Compound & Space group & Case & Functional & Result \\
\hline
GeSe & - & sheet & hybrid DFT (HSE06) & EA 3.22 eV \\
YSc₄N₅ & I4/m & - & DFT (PBE) & lowest q = 0 optical phonon frequency ν_opt (minus sign if imaginary) 180.9 cm-1 \\